DFT results

GGA-PBEsol predicts that LaRu2Ga (Cmcm) has an E_f of -0.2 eV atom⁻¹.
MACE-MPA-0 (machine-learned potential) predicts that Cu3VSe2Te2 (R3m) has a polycrystalline transverse sound velocity of 1.865 km/s and a Debye temperature (elastic) of 211.4 K.
GGA-PBEsol gives orthorhombic CdAu2GeS4 (Pmn21) (in the Ag2CdGeS4 lattice) a calculated minimum direct band gap of 1.012 eV.
GGA-PBEsol gives tetragonal sodium niobium tungsten oxide (NaNbWO6) (P-421m) (biaxially strained by -0.5% in the (001) plane) a hole effective mass (harmonic mean over directions) of 3.303 m_0, a strain energy Es of 0.585 meV per atom and a mean biaxial stress (tension positive) of -1.359 GPa.